First-principles data

With TASK, we obtain for oxygen vacancy near the a-La$_2$O$_3$/a-SiO$_2$ interface (at a depth of 0.5 Å in amorphous La$_2$O$_3$ from interface 1, with 2 La and 1 Si nearest neighbors) (remark: one site in one model; not converged with the cell's size; the same calculation in HSE06 missed its lab check) a thermodynamic charge-state transition energy (+1/0) measured from the valence band top of amorphous La$_2$O$_3$ of 2.27 eV.